- PtSn2Hf2Se10, As dopant on a Se site (As_Se) (site 3 of 10) in a sheet, doped with 5% arsenic: vdW-DF-C09 maximum site-projected spin moment 0.211 μB
- Co2YGe2 (100) (I4/mmm, #139), 7.8 Å thick film: PBEsol density of electronic states g(E) within roughly 0.2 eV on either side of the Fermi level 0.853 states/eV per atom